Computed values

the gas-phase ligand exchange TiCpCl3 + Al(CH3)3 → Ti(CH3)Cl3 + Al(CH3)2Cp was studied in r2SCAN-D4//ωB97X-D3(BJ) (remark: not checked against measurements; a lower saddle may exist), where its 298 K enthalpy of the transition structure for elementary step 1 of 2 on the singlet PES relative to infinitely separated reactants equals 135.0 kJ mol⁻¹.

Si substituting for Al at the metastable form of the coincidence interface of Al-terminated θ-CuAl2(001) with Ta-terminated WC-type TaN(0001) (substituting on the most open Al site, one solute atom per 1.08 nm², matched at 3:15 surface cells, rotated by 15°, TaN strained by 0.1% and -3.7%) was studied in r²SCAN (remark: not checked against measurements; an idealized interface, with no sites tried inside the TaN; the clean interface may be only metastable), where its segregation energy E$_{seg}$ (zero: solute substituting in bulk CuAl$_{2}$, negative: bound) equals -0.12 eV.

Interstitial Ta in alpha-Al2O3 [R-3c] (charge -1, spin 1, about C1 symmetry, nucleus: Ta with 5 O at 2.14 to 2.23 Å and 2 Al at 2.34 Å, part of the defect and with the most spin) was studied in HSE06 (remark: transition-metal guests' couplings missed their lab check; this charge is never the stable one; the ground state is unsure; much of the isotropic part may be the PAW potential's error; the PAW potential made test molecules' isotropic parts too large; the orbital term is left out, and may be large; the isotropic part lacks core polarization; in a test radical the isotropic part was over 25% off the all-electron value), where its tantalum-181 hyperfine A-tensor principal value closest to zero equals -180 MHz, its intermediate-magnitude principal value of the ¹⁸¹Ta hyperfine coupling tensor equals -185 MHz and its ¹⁸¹Ta hyperfine tensor principal value of largest magnitude equals -207 MHz.

gaseous TeCl(OEt) (name: chloro(ethoxo)tellurium) was studied in G0W0@ωB97X-D3(BJ)//ωB97X-D3(BJ) (remark: not checked against measurements), where its BE of occupied level 8 (levels counted from the highest, degeneracies grouped) equals 16.0 eV, its BE of occupied level 9 (levels counted from the highest, degeneracies grouped) equals 16.5 eV, its BE of occupied level 10 (levels counted from the highest, degeneracies grouped) equals 19.8 eV, its BE of occupied level 11 (levels counted from the highest, degeneracies grouped) equals 20.7 eV, its BE of occupied level 12 (levels counted from the highest, degeneracies grouped) equals 24.4 eV and its BE of occupied level 13 (levels counted from the highest, degeneracies grouped) equals 25.2 eV.

Within harmonic transition-state theory on optB88-vdW//rev-vdW-DF2, the reaction Rh(Cp)* + O* → Rh(cyclo[CCHCHCHCH])* + OH* on Rh(100) (remark: the same calculation in rev-vdW-DF2 missed its lab check on barriers) is found to have a log10 of the forward reaction rate per site in s⁻¹ at unit coverages and 200 °C of -2.1, a log10 of the forward reaction rate per site in s⁻¹ at unit coverages and 300 °C of 0.4 and a log10 of the forward reaction rate per site in s⁻¹ at unit coverages and 400 °C of 2.1.

An O atom (bonded to H and C, and to Cu of the surface) of intact adsorbed tBuOH on clean Cu(111) surface (adsorbate coverage of 1.14 per nm²) was studied in RPBE ΔSCF on r2SCAN+rVV10 geometries (remark: its lab check passed, but had no case like this), where its E$_{B}$(O 1s) (E$_{F}$ = 0, calibrated to one experimental line) equals 532.68 eV.

Within rev-vdW-DF2, the surface reaction cyclo[C(CH$_{2}$CH$_{3}$)(SiH$_{3}$)CHCHCHCH](ads) → EtCp(ads) + SiH$_{3}$(ads) on CoSi$_{2}$(110) with mixed Co/Si termination (remark: this method missed its lab check; a lower path, on which other bonds change too, may exist; it probably has a faster way to split) is found to have a forward barrier E$_{a}$,fwd, referenced to the adsorbed reactant of 2.09 eV and a transition-state energy referenced to the vapor-phase reactant of 0.54 eV.

SiH(CH$_{3}$)$_{3}$ + CH$_{3}$ → SiH(CH$_{2}$)(CH$_{3}$)$_{2}$ + CH$_{4}$ (abstraction, gas phase) was studied in transition-state theory with Eckart tunneling on r2SCAN-D4//ωB97X-D3(BJ), where its common logarithm of the high-pressure limiting rate coefficient in cm³ molecule⁻¹ s⁻¹ at 100 °C equals -16.9, its common logarithm of the high-pressure limiting rate coefficient in cm³ molecule⁻¹ s⁻¹ at 200 °C equals -16.1, its common logarithm of the high-pressure limiting rate coefficient in cm³ molecule⁻¹ s⁻¹ at 300 °C equals -15.5 and its common logarithm of the high-pressure limiting rate coefficient in cm³ molecule⁻¹ s⁻¹ at 400 °C equals -15.1.

An O atom (neighbours Ga at 1.94 Å (which has 4 O), Zn at 2.00 Å (4 O), Zn at 2.02 Å (3 O), Zn at 2.04 Å (4 O); 2.5 Å from the defect) at an O vacancy (charge 0; the missing O was bonded to 2 In and 2 Zn; nearest metals Zn at 1.6 Å, In at 1.9 Å, In at 2.4 Å, Zn at 2.6 Å and Ga at 3.3 Å) in amorphous oxide with a metal composition of In:Ga:Zn = 1:1:2 (broadened by 1 eV, energy scale aligned to the experimental peak of ZnO) was studied in r2SCAN with half a core hole (remark: such values missed their lab check; a learned potential made the glass), where its leading-edge position of the O K-edge XAS at σ$_{abs}$ = 0.25 Mb equals 532.27 eV, its centre of gravity of the oxygen K-edge X-ray absorption spectrum over 528–548 eV equals 538.78 eV, its E$_{peak}$ (O K-edge XAS, peak 1 of 3) equals 534.8 eV, its energy of the 2nd of 3 peaks in the O K-edge XANES equals 538.0 eV and its energy position of peak 3 of 3 in the O K-edge absorption spectrum equals 544.6 eV.

Within LDA, praseodymium-doped Hf$_{0.5}$Zr$_{0.5}$O$_{2}$ in the polar Pca2_1 phase, Pr on 6.25% of cation sites with compensating V_O on 1.56% of O sites (zero external stress, random alloy modelled by one Hf$_{15}$Zr$_{15}$Pr$_{2}$O$_{63}$ SQS) (remark: not checked against measurements) is found to have a B$_{H}$ of 216 GPa and a Hill-averaged shear modulus of 103 GPa.

gaseous SiFI (name: fluoroiodosilylene) was studied in binary-encounter-Bethe (BEB) theory on G0W0 levels//ωB97X-D3(BJ) (remark: not checked against measurements), where its position of the maximum in the electron ionisation cross-section equals 62 eV.

an added oxygen atom in amorphous Ti$_{42}$Si$_{8}$N$_{50}$ (averaged over models, preferred site half filled, in equilibrium with ³O$_{2}$ as an ideal gas) was studied in r²SCAN (remark: not checked against measurements; the glass itself settled at a site, which makes this unsure; a most stable site has a host atom moved to another place, and a lower one may have been missed; a learned potential made the glass), where its decadic logarithm of the 25 °C gas pressure in bars equals -163.3, its decadic logarithm of the 100 °C gas pressure in bars equals -128.6 and its decadic logarithm of the 400 °C gas pressure in bars equals -67.1.

Within BEEF-vdW on rescaled rev-vdW-DF2 geometries, one scandium atom incorporated on the tantalum sublattice of TaSi$_{2}$ at 1.2 Å below the silicon-terminated (10$\bar{1}$2) face (remark: the same calculation in rev-vdW-DF2 missed its lab check on pure metals) is found to have a substitution energy of Sc for Ta relative to bulk Sc and bulk Ta of -0.41 eV and a segregation energy E$_{seg}$ with respect to the same type of site at a depth of 4.2 Å (negative if this site is favoured) of -0.90 eV.

the transition state of the gas-phase protolysis NbH3Cp2 + HI → NbH3CpI + CpH (singlet channel, step 2 out of 2) was studied in ωB97X-D3(BJ), where its d(Nb–C) for the bond broken by the reaction equals 2.42 Å, its Mayer bond order of the reaction's scissile Nb–C bond equals 1.38, its d(H–I) for the bond broken by the reaction equals 2.42 Å, its Mayer bond order of the reaction's scissile H–I bond equals 0.17, its Nb-I internuclear distance for the bond formed in going from reactants to products equals 3.65 Å and its Mayer bond order for the niobium–iodine bond established in the course of the reaction equals 0.33.

Within r2SCAN+rVV10, a free-standing (100) film of 6 cation layers cut from polar orthorhombic (Pca21) ZrO2 (polar axis c, 1×2 cell, bare, doped with 1 Si for Zr per 51 Å² cell, dopants in the outermost cation layer) (remark: not checked against measurements) is found to have an average change in bond vectors upon doping, cation layer 1 counted from the surface near the dopants of 0.61 Å, an average change in bond vectors upon doping, cation layer 2 counted from the surface near the dopants of 0.34 Å, an average change in bond vectors upon doping, cation layer 3 counted from the surface near the dopants of 0.16 Å, an average change in bond vectors upon doping, cation layer 4 counted from the surface near the dopants of 0.06 Å, an average change in bond vectors upon doping, cation layer 5 counted from the surface near the dopants of 0.04 Å and an average change in bond vectors upon doping, cation layer 6 counted from the surface near the dopants of 0.03 Å.

Within rev-vdW-DF2, the band of the O-H stretch of weakly hydrogen-bonded OH bonded to Hf (one mode per cell) at the reacting site before the step O-Hf(C5H5)(OH)2* + H2O → O-Hf(OH)3* + CpH (earlier: HfCp(NMe2)3 binds at O-H and loses NMe2 as HNMe2, then H2O replaces the grafted group's NMe2 with OH, releasing HNMe2 (twice)) on α-cristobalite SiO$_{2}$(101) surface with 4.9 single silanol groups per nm² (1.6 nm² per periodic cell) is found to have an avg. bond length (stretching bonds) of 0.979 Å.